With r2SCAN+rVV10, we obtain for the (001) surface of KPb4LaSe6 in I41/amd a surface formation energy of 0.4 J/m2.
Calculations on the (022̄1) surface of As1 S3 Tl3 in #160 with r2SCAN+rVV10 yield a surface formation energy of 0.3 J/m2.
With r²SCAN, we obtain for the (012) surface of Mg3 Rh1 Y1 in #11 a surface formation energy of 0.9 J/m2.
Calculations on the (001) surface of Ba8 Ge1 Mn1 in #129 with r²SCAN yield a surface formation energy of 0.2 J/m2.
Calculations on the (211) surface of Ba4 O19 Ta6 in #197 with r²SCAN yield a surface formation energy of 0.9 J/m2.
With r2SCAN+rVV10, we obtain for the (110) surface of ZnRh2Se4 in Fd-3m (remark: may be polar) a surface formation energy of 1.1 J/m2.
Calculations on the (310) surface of half-Heusler magnesium silver antimonide with r²SCAN (remark: perhaps lowered by a distortion) yield a surface formation energy of 0.7 J/m2.
Calculations on the (112̄0) surface of cinnabar-type mercury selenide with r2SCAN+rVV10 yield a surface formation energy of 0.4 J/m2.
Calculations on the (202̄1) surface of As3 N1 Nb4 in #194 with r²SCAN yield a surface formation energy of 1.9 J/m2.
With r²SCAN, we obtain for the (110) surface of Ga3 Nb1 Ru4 in #229 a surface formation energy of 2.1 J/m2.
Calculations on the (110) surface of Ag1 Al3 in #221 with r²SCAN yield a surface formation energy of 0.7 J/m2.
With r²SCAN, we obtain for the (100) surface of Ge1 P2 Pt2 S1 in #29 a surface formation energy of 1.4 J/m2.